Simulation summary

Calculations on ZrTaV4 (space group F-43m) (1 + 1 superlattice) with vdW-DF3-opt1 yield a B_0 of 180 GPa.
Calculations on InBiTeSe (space group R3m) (1 + 1 superlattice) with DFT-r2SCAN yield a B_0 of 32 GPa.
Calculations on Zr4Co4NiPd (space group Pmmm) (1 + 1 superlattice) with EAM (force field) yield a B_0 of 152 GPa.
With PET-OMAD-S+D3(BJ) (machine-learned potential), we obtain for CsK2Au3As2 (space group R-3m) a B_0 of 34 GPa.
Calculations on MgZnO2 (space group P4/mmm) (3 + 3 superlattice) with rigid-ion Morse (force field) yield a B_0 of 178 GPa.
Calculations on Ta3Ti3Ge2 (space group R32) (1 + 1 superlattice) with PET-MAD-S 1.6 (machine-learned potential) yield a B_0 of 134 GPa.
Calculations on MnRhCoAl (space group F-43m) with DFT-r2SCAN yield a B_0 of 172 GPa.
With Stillinger-Weber (force field), we obtain for CdHgSe2 (space group P-4m2) (2 + 2 superlattice) a B_0 of 53 GPa.
Calculations on Hf2Sc4CuAu (space group Pmmm) (1 + 1 superlattice) with PET-OMat-S (machine-learned potential) yield a B_0 of 81 GPa.
Calculations on BaSrNi2Zn2Si4 (space group C222) with PET-OMat-S (machine-learned potential) yield a B_0 of 78 GPa.
With MACE-MPA-0 (machine-learned potential), we obtain for VPdIr2Pt2 (space group C2/m) (1 + 1 superlattice) a B_0 of 267 GPa.
With PET-OMat-S (machine-learned potential), we obtain for MnRuP4 (space group P2/m) a B_0 of 174 GPa.
Calculations on MnCo3Al2Ga2 (space group P4/mmm) (4 + 4 superlattice) with PET-OMat-S (machine-learned potential) yield a B_0 of 157 GPa.
With DFT-PBEsol, we obtain for SnPbSb2O4ICl (space group Amm2) (1 + 1 superlattice) (remark: doubtful: it relaxed to a cell whose proportions differ from the given one's by over 8%) a B_0 of 39 GPa.
With DFT-PBEsol, we obtain for Ni4In3Sn3 (space group P2/c) (2 + 2 superlattice) a B_0 of 105 GPa.
Calculations on BaCa2Zn2In2 (space group R-3m) with PET-MAD-S 1.6 (machine-learned potential) yield a B_0 of 32 GPa.
Calculations on Zr2CN (space group Pmmn) (2 + 2 superlattice) with PET-MAD-S 1.6 (machine-learned potential) yield a B_0 of 217 GPa.
With SevenNet-0 (machine-learned potential), we obtain for Ti6SnGeN2 (space group Amm2) (1 + 1 superlattice) a B_0 of 145 GPa.
Calculations on MoWAl10 (space group P321) (2 + 2 superlattice) with EAM (force field) yield a B_0 of 69 GPa.
Calculations on GaBiAl2O6 (space group R3) (1 + 1 superlattice) with MACE-MPA-0 (machine-learned potential) yield a B_0 of 162 GPa.
With PET-OMat-S (machine-learned potential), we obtain for Hf2CdC (space group Cmcm) a B_0 of 119 GPa.
With MACE-MPA-0 (machine-learned potential), we obtain for Co2Cu3Pd3 (space group Pmmn) (2 + 2 superlattice) a B_0 of 153 GPa.
With MACE-MPA-0 (machine-learned potential), we obtain for TaTiMn4B2 (space group Amm2) (1 + 1 superlattice) a B_0 of 219 GPa.
Calculations on Sr2RuNbO6 (space group Fm-3m) with SevenNet-l3i5 (machine-learned potential) yield a B_0 of 171 GPa.
Calculations on Pt3Rh3Mg4In2 (space group Pmma) (2 + 2 superlattice) with PET-OMat-S (machine-learned potential) yield a B_0 of 125 GPa.
With PET-MAD-S 1.6 (machine-learned potential), we obtain for CaAu2Sn2 (space group C2/m) a B_0 of 69 GPa.
With PET-OMAD-S (machine-learned potential), we obtain for BaSrMgZnSi2 (space group Pmm2) (1 + 1 superlattice) a B_0 of 42 GPa.
Calculations on TaNb2SiGe (space group Cmmm) (2 + 2 superlattice) with PET-MAD-S 1.6 (machine-learned potential) yield a B_0 of 171 GPa.
Calculations on Ti2Pt2CuPdAu2 (space group P-4m2) (1 + 1 superlattice) with EAM (force field) yield a B_0 of 170 GPa.
With PET-OMAD-S (machine-learned potential), we obtain for Nb3V3Ru2 (space group C2/m) (2 + 2 superlattice) a B_0 of 204 GPa.
With MACE-MPA-0 (machine-learned potential), we obtain for Hf2Sc2IrNi2Zn (space group R3m) (4 + 4 superlattice) a B_0 of 118 GPa.
Calculations on Mo2Fe3Co2Ni3 (space group Pc) (2 + 2 superlattice) with MACE-MPA-0 (machine-learned potential) yield a B_0 of 179 GPa.